| Formula | Space group | Case | Theory | Remark | Result |
|---|---|---|---|---|---|
| Ge(100)-(2×1) with 0.5 ML SH and 0.5 ML H (one of each on every dimer, SH all on one side of the row) | - | band of the Hf-N stretch of N bonded to two C and Hf (mixed with the rock of CH3 bonded to N; symmetric N-C stretch of CH3 bonded to N; 2 modes per cell) at the reacting site after the step S-H* + Hf(NMe2)4 → S-Hf(NMe2)3* + HNMe2, lateral cell size 1.3 nm² | r2SCAN+rVV10 | the product may have lower forms | average length of the bonds undergoing the stretching vibration 2.006 Å; Cartesian spring constant between the bonded atoms along the internuclear axis 20.4 eV/Å²; assigned motion's contribution to the vibrational band 49 % |
| H_i in a-In-Si-O (In:Si = 5:1) | - | q = +1, hydroxyl site: O coordinated by In (2.15 Å), In (2.20 Å), In (2.28 Å), next O 1.96 Å away from H | r²SCAN | a learned potential made the glass; this method's wavenumbers just missed their lab check | harmonic O-H stretching frequency 3496 cm⁻¹; O-H bond length 0.980 Å; QTAIM charge of H 0.62 e |
| CH2C* dissociation into CHC* and H* on Al-terminated Al3Ti(110) with 10.7 preadsorbed C atoms per nm² | - | simulation cell of 1.4 nm² in the surface plane | RPBE//rev-vdW-DF2 | not checked against measurements; the surface itself rearranges; the layer rearranges into a lower form than its reference; the layer rearranges into a higher form than its reference, and a lower one may exist; the layer has a lower arrangement that the search missed; may include a further rebuilding of the surface | ΔE_rxn (species adsorbed separately) -0.36 eV |
| amorphous oxide with a metal composition of In:Ga:Zn = 1:1:4 | - | hydroxyl's O at interstitial H (charge -1; with two electrons trapped on metals) | LAK ΔSCF on r2SCAN geometries | a learned potential made the glass; without the cell's charged background, about 0.2 eV higher per unit of positive charge; most sites may ionize in a larger cell; some sites aren't minima in HSE06; some sites include a lasting rearrangement of the glass; most sites are probably less stable than at charge +1 | O 1s core-level shift (CLS) averaged over the 7 sites with 3 Zn as bonded neighbours and referenced to the mean O binding energy in the defect-free film 1.23 eV |
| amorphous In-Zn-O with In:Zn = 5:1 | - | In atom (bonded to 6 O; 2.71 Å from the defect) at interstitial H (charge +1; as a hydroxyl; nearest metals Zn at 2.4 Å, In at 2.6 Å, In at 2.7 Å, In at 3.0 Å and In at 3.1 Å) | r²SCAN | such values missed their lab check, which had only other elements; a learned potential made the glass | ¹¹⁵In quadrupolar coupling constant C_Q 193 MHz; η (EFG) 0.36 |
| Si(110)/SiO2 interface | - | Si dangling bond (backed by three Si, a centre of the Pb family) near the interface, 0.9 Å into the Si from interface 1, total charge 0, reaction: Si• + NH3 → Si-NH2 + H | HISS | one path at one site in one model; the bonds that change differ from those named; the released atom ends up bonded, not free; the products have a lower arrangement; not checked against measurements | back-reaction barrier, Eb,rev 0.46 eV |
| Al2SiO5 on GaN(0001) | - | Ga dangling bond (backed by three N) with Ge in place of the Ga (charge 0; 0.6 Å into the GaN from the interface at the Ga face (0001) of GaN; nearest its centre are Ge at 0.0 Å, N at 2.0 Å and N at 2.0 Å) in a stack | PBEsol on HSE06 geometries | atoms' shifts narrowly missed their lab check; one small model of the interface | initial-state ΔBE(Ga 2p) due to the defect (avg. of 2 atoms, higher ΔBE of 2 site types 3.4 Å from defect center) 0.03 eV; defect-induced O 1s XPS binding energy shift in the initial-state approximation, averaged over 2 atoms located 3.5 Å from the center of the defect 0.04 eV; initial-state N 1s binding energy shift due to the defect, for a single atom 3.5 Å from the defect centre -0.04 eV |
| hexagonal Co | #194 | random distribution of interstitial oxygen, defect-to-lattice-site ratio 3.1:100, initial spin moments aligned parallel | r2SCAN on PBEsol geometries | this functional tends to overestimate metals' moments | density of states at the Fermi level 0.74 states/(eV atom) |
| sapphire (Al2O3) | - | lanthanum on the aluminum site complexed with germanium on the aluminum site, ground-state structure at each charge state q | HSE06 | not checked against measurements | relaxation volume of the defect with charge +2, electron chemical potential at the VBM 20.3 Å^3; relaxation volume in charge state +2 with the Fermi level at the conduction band minimum 36.7 Å^3 |
| initially bare Ru(0001), after adsorbing 4.0 I per nm² | - | removal of one surface atom as RuI3(g), 0.76 nm² cell | rev-vdW-DF2//r2SCAN+rVV10 | not checked against measurements; an upper bound | removal energy at the easiest site found, with any ligands taken from the surface 10.72 eV |
| first intermediate in the cleavage of the Ga–P bond of the GaP cluster model Ga(OH)2(H2O)-PH2 by H3PO4 in aqueous solution | - | 4 further explicit waters, etchant at 1 mol/L, a path on which the metal first binds the new group; at this point: with the bond whole and a new group other than water on the metal | B3LYP-D4/C-PCM | - | d(Ga–P) for the bond to the leaving group 2.323 Å |
| (001) facet of SnF4 | - | reaction SnI2* + 2 F* → Sn vacancy + SnF2I2(g) at a top Sn atom (originally bonded to 6 F), lateral cell area of 1.65 nm² | ωB97M-V//r2SCAN+rVV10 | not checked against measurements; a state may be metastable | desorption energy (E_des) of the etch product 2.81 eV |
| (101)-oriented alpha-cristobalite SiO2 with 4.9 Q3 Si-OH surface sites per nm² | - | band of the bend of OH bonded to Si (one mode per cell) at the reacting site after the step O-SiMe3* + GaMe3 → O-GaMe2* + SiMe4 (earlier: SiMe3(NMe2) binds at O-H and loses NMe2 as HNMe2), lateral cell size 1.6 nm² | r2SCAN+rVV10 | such values missed their lab check in r2SCAN+rVV10; the product may have lower forms | band position (harmonic approximation) 1007 cm⁻¹; harmonic frequency ω of the deuterated analog (D for H) 773 cm⁻¹ |
| cyclo[C(CH3)(SiI3)CHCHCHCH] on Si-terminated ZrSi2(021) (c < a < b) | - | - | RPBE//rev-vdW-DF2 | the same calculation in rev-vdW-DF2 missed its lab check | surface binding energy of the adsorbate, Eb (negative if bound) 0.52 eV; formation energy w.r.t. CH4(g) + SiH4(g) + HI(g) + H2(g) 6.25 eV |
| otherwise H-covered Si(001)-2×1 | - | band of the antisymmetric deformation of CH3 bonded to Si (2 modes per cell) at the reacting site after the step SiH3CH3(g) → SiH3* + CH3* (at the two atoms of one dimer (bare Si and bare Ge)), 2.4 nm² cell | r2SCAN+rVV10 | not checked against measurements; the product may have lower forms | infrared band strength per cell for out-of-plane polarisation 0.9 km/mol |
| elementary step RhCl3* → RhCl2* + Cl* on RhAl(110) (Al/Rh termination, Rh precoverage 15.8 nm⁻²) | - | simulation cell of 1.01 nm² in the surface plane | harmonic transition-state theory on RPBE//rev-vdW-DF2 | the surface itself rearranges; may be too fast, as any rise to the separated fragments isn't counted | log10 of the reactive sticking probability at 300 °C 0.0 |